## the third intermediate in the aqueous cleavage of the Si-O bond of Si(OSiH3)2(O⁻)-OSiH3 (a cluster model of SiO2 in an alkali) by water (helped by H3PO4), 3 further explicit waters, etchant at 1 mol/L, associative path; at this point: adduct
ωB97M-V/SMD//B3LYP-D4 results
Si-O Wiberg bond order (bond to the leaving group): 0.35
intrinsic atomic orbital charge on the central Si: 1.87 e
intrinsic atomic orbital charge on the leaving O: -0.85 e

## IM3 of F⁻-mediated Si-O bond scission in the SiF3-OSi(OH)3 cluster (SiO2 model) in aqueous solution, 2 further explicit waters, etchant at 1 mol/L, associative path; at this point: adduct
ωB97M-V/SMD//B3LYP-D4 results
Si-O Wiberg bond order (bond to the leaving group): 0.20
intrinsic atomic orbital charge on the central Si: 2.00 e
intrinsic atomic orbital charge on the leaving O: -0.85 e